DFT results

ωB97M-V/SMD//B3LYP-D4 with no outer waters run on monocation [Mn(O2)(H2O)4]⁺ in water solution, distorted octahedral, quintet, ligand bound by 2 O; ligand, in any protonation state: peroxide (remark: spin-contaminated) finished: ligand O–Mn Wiberg bond order = 0.55, minimum Mn–water Wiberg bond order = 0.14, largest Wiberg index between manganese and any aqua ligand = 0.19